DFT results

- CoNi2Cu [P4/mmm, tetragonal], neutral vacant cobalt site, 32-atom cell, from the pure elements: MACE-MPA-0 (machine-learned potential) E_form 1.69 eV
- W3Mo [P4/mmm], neutral O interstitial, 32-atom cell, from the pure elements: r2SCAN meta-GGA E_form 0.51 eV
- Ca2Pd3Ag [P6_3/mmc, hexagonal], neutral vacant palladium site, 36-atom cell, from the pure elements: PET-OMAD-S (machine-learned potential) E_form 1.77 eV
- Na2CaP2O7 [P-1, triclinic], neutral vacant sodium site (4-fold site), 48-atom cell, from the pure elements: HSE06 hybrid DFT (remark: doubtful: it includes the strain energy of another functional's geometry) E_form 5.47 eV
- AuAl [P4/nmm], neutral Au vacancy, 32-atom cell, Al-rich: N12 (remark: doubtful: it includes the strain energy of another functional's geometry) E_form 0.89 eV
- Hf4ZrS6Se4 [P3m1, trigonal], neutral vacant selenium site (site 4 of 4), 45-atom cell, from the pure elements: PET-MAD-S 1.6 (machine-learned potential) (remark: doubtful: it includes the strain energy of another functional's geometry) E_form 3.38 eV
- Y3Zn [P4/mmm], neutral Y vacancy (4-fold site), 32-atom cell, Y-rich: r2SCAN meta-GGA E_form 2.13 eV
- Sr2BeP2 [Cmc2_1, orthorhombic], neutral beryllium self-interstitial, 30-atom cell, from the pure elements: r2SCAN meta-GGA E_form 1.48 eV
- BaPd2Al5 [Immm, orthorhombic], neutral vacant barium site, 32-atom cell, from the pure elements: HSE06 hybrid DFT (remark: doubtful: it includes the strain energy of another functional's geometry) E_form 3.78 eV
- BaAgZn2 [R-3m, rhombohedral], neutral nitrogen interstitial, 32-atom cell, from the pure elements: BEEF-vdW (remark: doubtful: it includes the strain energy of another functional's geometry) E_form -0.26 eV
- PtCuTe4 [P2/m], neutral Te vacancy (next to 1 Cu and 2 Pt), 48-atom cell, from the pure elements: r²SCAN+SOC (remark: doubtful: it includes the strain energy of another functional's geometry) E_form 1.07 eV
- Au2Cu3 [R-3m], neutral Au vacancy, 35-atom cell, Cu-rich: MACE-MPA-0 (machine-learned potential) E_form 1.33 eV
- Y2Hf2N3 [C2/m, monoclinic], neutral vacant yttrium site, 35-atom cell, from the pure elements: GGA-PBEsol E_form 4.21 eV
- Rb4Zn2PbSn [Amm2, orthorhombic], neutral lead-on-zinc antisite defect, 32-atom cell, from the pure elements: r2SCAN meta-GGA E_form 0.41 eV
- InGa5AlSb7 [Cm, monoclinic], neutral vacant gallium site (site 3 of 5), 42-atom cell, from the pure elements: r2SCAN meta-GGA E_form 2.48 eV
- TiTa2VSi8 [C2, monoclinic], neutral hydrogen interstitial, 36-atom cell, from the pure elements: r²SCAN+rVV10 (remark: doubtful: it includes the strain energy of another functional's geometry) E_form 1.39 eV
- MoVSe4 [Pmma, orthorhombic], neutral vacant molybdenum site, 24-atom cell, from the pure elements: TM (remark: doubtful: it includes the strain energy of another functional's geometry) E_form 3.88 eV
- MgCd2Zn4S7 [Cm, monoclinic], neutral vacant sulfur site (site 3 of 7), 28-atom cell, from the pure elements: r2SCAN meta-GGA E_form 3.15 eV
- GaAl5N3As3 [P1, triclinic], neutral vacant nitrogen site (site 1 of 3), 24-atom cell, from the pure elements: PET-OMat-S (machine-learned potential) E_form 2.48 eV
- Pt2S3 [R-3m], neutral S vacancy (site 3 of 3), 40-atom cell, Pt-rich: r²SCAN+rVV10 E_form 1.06 eV
- Cd7ZnS2Se6 [Pm, monoclinic], neutral vacant selenium site (site 5 of 6), 32-atom cell, from the pure elements: r2SCAN meta-GGA E_form 3.14 eV
- In3GaSe2S2 [P3m1], neutral In vacancy (site 5 of 6), 48-atom cell, from the pure elements: PET-OMat-S (machine-learned potential) (remark: doubtful: it includes the strain energy of another functional's geometry) E_form 2.87 eV
- InGaAlSb3 [Pm, monoclinic], neutral vacant indium site (site 1 of 2), 48-atom cell, from the pure elements: DFT-LDA (remark: doubtful: it includes the strain energy of another functional's geometry) E_form 2.07 eV
- MnPd14Cu [P4/mmm, tetragonal], neutral vacant palladium site (site 2 of 5), 32-atom cell, from the pure elements: PET-OMat-S (machine-learned potential) E_form 1.06 eV
- ScHf3N2 [P-3m1, trigonal], neutral hydrogen interstitial, 36-atom cell, from the pure elements: r2SCAN meta-GGA E_form -1.17 eV
- Cs2As3 [Fmmm], neutral F interstitial, 30-atom cell, Cs-rich: HSE06 hybrid DFT (remark: doubtful: it includes the strain energy of another functional's geometry) E_form -3.13 eV
- Sn3GeSi2 [I-4m2, tetragonal], neutral tin self-interstitial, 30-atom cell, from the pure elements: DFT-LDA (remark: doubtful: it includes the strain energy of another functional's geometry) E_form 2.49 eV
- Ca5Ge3H [I4/mcm, tetragonal], neutral hydrogen self-interstitial, 36-atom cell, from the pure elements: r2SCAN meta-GGA E_form -0.25 eV
- Ti3TaNb2Ru6 [P-3m1, trigonal], neutral vacant ruthenium site (next to 4 Nb and 4 Ti), 36-atom cell, from the pure elements: PET-OMat-S (machine-learned potential) E_form 1.21 eV
- CoPS [Pmn2_1, orthorhombic], neutral vacant phosphorus site, 24-atom cell, from the pure elements: GGA-PBEsol E_form 3.40 eV
- YHf3N4 [P6_3/mmc, hexagonal], neutral vacant hafnium site (site 2 of 2), 48-atom cell, from the pure elements: MACE-MPA-0 (machine-learned potential) E_form 3.08 eV
- MgMn2Te4 [I4_1/amd, tetragonal], neutral manganese-on-magnesium antisite defect, 28-atom cell, from the pure elements: GGA-PBEsol E_form 1.61 eV